First-principles data

Calculations on interstitial H in MoN [Pnma] (another low site, H next to 3 Mo and 4 N, 1.73 Å from the nearest ideal Mo site) with r²SCAN yield a shortest H-Mo distance of 1.74 Å and a shortest H-N distance of 1.95 Å.
With r²SCAN, we obtain for H at the symmetric Σ9 (114)[11̄0] tilt GB in Mo (bcc) (interstitial, 4.75 solute atoms per nm²) a shortest H-Mo distance of 2.06 Å, a Bader charge of the H solute of -0.45 e and an expansion normal to the boundary, relative to the clean one of 0.07 Å.
With r²SCAN, we obtain for H at the asymmetric 60° grain boundary (-9 3 4)/(-5 -1 20) in C11b MoSi2 (lowest arrangement found, 3.32 solute atoms per nm²) (remark: the solute changed the boundary's structure) a shortest H-Mo distance of 1.77 Å, a mean Bader charge of the H solute atoms of -0.41 e and a mean Voronoi volume of the H solute atoms of 11.0 Å³.
With r²SCAN, we obtain for H interstitial migration in dimolybdenum carbide (Mo₂C) [Pbcn] (at the highest saddle for diffusion in three dimensions, H next to 4 Mo and 3 C) a shortest H-Mo distance of 1.75 Å, a shortest H-C distance of 2.05 Å, a distance of H from the nearest ideal Mo site of 1.71 Å and a length of H's hop of 2.67 Å.